First-principles data

Formula, Space group, Theory, Remark, Result
C14 Laves phase PrMn2, -, DFT-r2SCAN, -, modulus of rigidity (G) 34.2 GPa; E 83.1 GPa; Poisson coefficient 0.21; calculated density 6.37 g cm⁻³; hydrostatic bulk modulus 48.4 GPa; A_U 0.01
triclinic C9H13N4NdO9, "P-1, No. 2", r2SCAN+rVV10 shifted to the HSE06 gap, 4f levels left out, direct-transition absorption onset at α = 1 × 10⁴ cm⁻¹ 4.10 eV; theoretical onset–gap separation (E_onset − E_gap) 0.11 eV; direct-transition absorption onset at α = 10 × 10⁴ cm⁻¹ 4.33 eV; coefficient of direct absorption for 589 nm light 0.00 per μm; ideal solar cell efficiency for a 0.5 μm thick absorber with direct absorption only 0.0 %
hexagonal ScZrS3, "P-6c2, No. 188", DFT-r2SCAN, -, bare intraband plasma frequency ħω_p 2.84 eV; smallest eigenvalue of the unscreened plasma frequency tensor 1.56 eV; ħω of the lowest plasmon 19.64 eV; threshold photon energy ħω_ib for interband absorption 0.66 eV; solar absorptance of an opaque sample 70 %; daylight transmittance of a 10 nm film 67 %
ZnSO4, Pmn21, DFT-r2SCAN, -, theoretical band gap 4.90 eV
monoclinic BaPdCl6, "C2/c, No. 15", r2SCAN+rVV10, -, effective mass of holes in the a direction 2.6 m_0; b-axis hole effective mass 2.8 m_0
orthorhombic BaYAuSe2S, "Cmcm, No. 63", r2SCAN+rVV10, -, theoretical band gap 1.50 eV
orthorhombic BaVSe2S, "Amm2, No. 38", DFT-r2SCAN, -, first-neighbor distance r(V–S) 2.35 Å; first-neighbor distance r(V–Se) 2.49 Å; first-neighbor distance r(Ba–S) 3.41 Å; first-neighbor distance r(Ba–Se) 3.43 Å
orthorhombic Ba2OF2, "Ibam, No. 72", DFT-r2SCAN, -, first-neighbor distance r(Ba–O) 2.50 Å; first-neighbor distance r(Ba–F) 2.63 Å